Q: What does r²SCAN + spin-orbit coupling give for hole-type charge carriers in BaZnB2O5 (C2, monoclinic)?
A: The Seebeck coefficient at 300 K (doping 1e+18 per cm³) is 736 μV/K, the Seebeck coefficient at 300 K (doping 1e+19 per cm³) is 538 μV/K, the Seebeck coefficient at 300 K (doping 1e+20 per cm³) is 341 μV/K and the Seebeck coefficient at 300 K (doping 1e+21 per cm³) is 152 μV/K.

Q: What does r²SCAN give for YCoSi2 (Cmcm, orthorhombic)?
A: The mean phonon frequency (Y) is 147 cm-1, the mean phonon frequency (Co) is 213 cm-1 and the mean phonon frequency (Si) is 286 cm-1.